Calculated properties

Task: estimate the DFT-r2SCAN result for Na$_{2}$SrCu$_{2}$As$_{2}$ (P6$_{3}$/mmc).
Answer: formation energy per atom -0.60 eV/atom

Q: What does DFT-r2SCAN give for Li11BiO8 (C2/c)?
A: The formation energy per atom is -1.85 eV/atom.

Q: What does r2SCAN+U give for RbCrCl$_{3}$ (P4/mbm)?
A: The formation energy per atom is -1.74 eV/atom.

Q: What does DFT-r2SCAN give for Y$_{4}$Cu$_{5}$Ge$_{3}$ (P$\bar{6}$m2)?
A: The formation energy per atom is -0.62 eV/atom.

Q: What does DFT-r2SCAN give for Mg7Pd (P21/m)?
A: The formation energy per atom is -0.16 eV/atom.

Task: estimate the DFT-PBE result for Tl$_{5}$Hf$_{2}$F$_{13}$ (C2/m).
Answer: formation energy per atom -2.82 eV/atom

Task: estimate the DFT-r2SCAN result for Sc$_{3}$Nb$_{2}$Si$_{4}$ (P2$_{1}$/c).
Answer: formation energy per atom -0.82 eV/atom

Q: What does DFT-r2SCAN give for CoK₂O₄Pb (C2)?
A: The formation energy per atom is -1.37 eV/atom.

Task: estimate the DFT-r2SCAN result for NaInF$_{4}$ (P3).
Answer: formation energy per atom -2.87 eV/atom

Measurements on Pb3O4 (P42/mbc) find a formation enthalpy of -718 kJ/mol (298 K).
Task: estimate the r2SCAN+rVV10 result for Pb$_{3}$O$_{4}$ (Pnnm).
Answer: formation energy per atom -1.10 eV/atom

Task: estimate the DFT-r2SCAN result for Ca$_{3}$Bi$_{2}$Sb (P6$_{3}$/mcm).
Answer: formation energy per atom -0.99 eV/atom

Q: What does DFT-r2SCAN give for La$_{3}$PbC (Pm$\bar{3}$m)?
A: The formation energy per atom is -0.58 eV/atom.

Task: estimate the PBE+U result for YCrO$_{3}$ (Pnma).
Answer: formation energy per atom -3.14 eV/atom

Task: estimate the DFT-HSE06 result for CaBe$_{3}$F$_{8}$ (C2).
Answer: formation energy per atom -3.54 eV/atom

Task: estimate the r2SCAN+U result for Cs$_{3}$CoO$_{3}$(O$_{2}$) (C2/m).
Answer: formation energy per atom -1.21 eV/atom

Experimentally, NiO(OH) (phase not stated) has a formation enthalpy of -391.2 kJ/mol (298 K).
Q: What does DFT-r2SCAN give for NiO(OH) (R$\bar{3}$m)?
A: The formation energy per atom is -1.05 eV/atom.